PBEsol predicts that Sr3ZrTi2O9 (P-3m1) (+1.5% shear strain between [11-20] and [0001]) has an E_strained − E_unstrained of 1.028 meV/atom and a shear component of the stress tensor of 1.749 GPa.

PBE0 predicts that GaB3N2P2 (P3m1) has a calculated minimum direct energy gap of 1.820 eV.